1. CaYNi2As2 [P6_3/mmc], Zn dopant on a Ni site, sublattice concentration 1/12: r²SCAN substitution energy E_sub 0.31 eV
2. LN-type zinc metatitanate, Be dopant on a Zn site, sublattice concentration 1/8: PBEsol substitution energy E_sub -1.62 eV
3. BaPt2Cd4 [P42/mnm], Li substituting for Cd, 1 in 16: LDA (remark: doubtful: it includes the strain energy of another functional's geometry) substitution energy E_sub -0.14 eV
4. CrRh2Sn [P4/mmm], Ru dopant on a Rh site, sublattice concentration 1/16: PET-OMat-S (machine-learned potential) substitution energy E_sub 0.71 eV